| compound | symmetry | system | functional | remark | result |
|---|---|---|---|---|---|
| tetragonal BiGaO₃ | I4/mcm | - | SevenNet-0 (machine-learned potential) | without LO-TO splitting | highest zone-center phonon frequency 672 cm-1 |
| M-type LuTaO₄ | C2/c | biaxially strained by -0.5% in the (010) plane | PBE | - | energy relative to the unstrained cell 0.811 meV/atom; mean in-plane stress, positive in tension -1.905 GPa |
| tetragonal NbBi | I4₁md | biaxially strained by -1.6% in the (001) plane | PW91 | - | energy relative to the unstrained cell 5.689 meV/atom; mean in-plane stress, positive in tension -2.141 GPa |
| monoclinic B₂NP | Cm | [001] axis strained uniaxially by -2.4% | PBE+D3(BJ) | - | volume 9.4 Å³/atom |